Calculated properties

crystal & symmetry & theory & formation energy [eV atom⁻¹] \\
\hline
FePd$_{2}$Te$_{2}$ & #11 & r2SCAN & -0.26 \\
Mn$_{4}$Rh$_{4}$PdSb & #12 & r2SCAN+rVV10 & -0.50 \\